DFT results

| compound | space group | functional | result |
|---|---|---|---|
| AgRu3O12 | R3c | r2SCAN | valence band edge splitting ΔEv between spin channels 1.56 eV; width of the fully spin-polarized energy window above the CBM 0.17 eV |
| CaYAl6 | Pmm2 | r2SCAN | real part of the dielectric constant at a wavelength of 633 nm -8.0; imaginary dielectric function ε2(633 nm) 33 |
| V2(PO4)(P2O7) | P-1 | r2SCAN+U | elastic tensor component C44 71.9 GPa; elastic tensor component C55 64.9 GPa; elastic tensor component C66 48.9 GPa; elastic tensor component C14 -9.7 GPa; elastic tensor component C15 19.6 GPa; elastic tensor component C16 -13.4 GPa |
| rubidium tetrafluoroborate | Cmcm | HSE06 | computed energy gap 9.77 eV |
| HfCo3Al2 | P-3m1 | r2SCAN | closest Co–Al contact distance 2.44 angstrom; closest Hf–Co contact distance 2.57 angstrom |
| Mg2Ni2Al3 | C2/m | r2SCAN | volume per atom 15.4 A^3/atom |
| V2WMn3 | P4/mmm | r2SCAN | vanadium site moment -1.85 μ_B; tungsten site moment -0.59 μ_B |
| BaGdCuSeS2 | Cmcm | r2SCAN+rVV10 shifted to the HSE06 gap | real part of the refractive index for E ∥ a at 589 nm 2.68; real part of the refractive index for E ∥ b at 589 nm 2.58; refractive index nc at 589 nm 2.69 |
| Y6ZnTe3S2 | C2/m | r2SCAN+rVV10 | n(Y 4d) per atom summed over filled states 2.2; band center ε_4d − EF of occupied Y states -2.92 eV; n(Zn 3d) per atom summed over filled states 9.9; band center ε_3d − EF of occupied Zn states -7.18 eV; n(Te 5s) per atom summed over filled states 1.6; band center ε_5s − EF of occupied Te states -12.50 eV |
| Mg3Pd2Zn9 | Immm | r2SCAN | mean Bader effective charge QB of Mg 1.58 e; mean Bader effective charge QB of Pd -0.96 e; mean Bader effective charge QB of Zn -0.32 e |
| Ca3Ag2Br8 | C2/m | r2SCAN+rVV10 | closest Ag–Br contact distance 2.63 angstrom; closest Ca–Br contact distance 2.87 angstrom |
| Ca2La3Ru | Immm | r2SCAN | avg. Bader vol. (Ca) 36.9 Å3; avg. Bader vol. (La) 40.8 Å3; avg. Bader vol. (Ru) 32.6 Å3 |